Crystal, System, Theory, Remark, Barrier for the reverse reaction [eV]
SiO2(101) surface (α-cristobalite) bearing 4.9 OH/nm² as single silanols, "reaction O-La(iPrCp)2* + O3 → O-La(iPrCp)(iPrCpO3)* (oxidant's insertion; following O-H* + La(iPrCp)3 → O-La(iPrCp)2* + iPrCpH; the grafted La is bonded to two O and two OH of the surface), 1.63 nm² supercell", RPBE//r2SCAN+rVV10, not checked against measurements; a barrierless path may exist; a higher saddle may lie on the way; one determinant describes ozone poorly; other bonds change too; the reference surface relaxed to a lower form, 2.32